| compound | space group | system | functional | theoretical band gap [eV] |
|---|---|---|---|---|
| CdHgZn2S4 | P3m1 | 1 + 1 superlattice | PBE+D3(BJ) | 0.78 |
| MnFeCo2 | Immm | - | PBEsol | 0.00 |
| tetragonal InNaSe2 | I-42d | - | PBE0 | 3.05 |
| CdHgZn2S2Se2 | P3m1 | 3 + 3 superlattice | HSE06@PBE | 1.43 |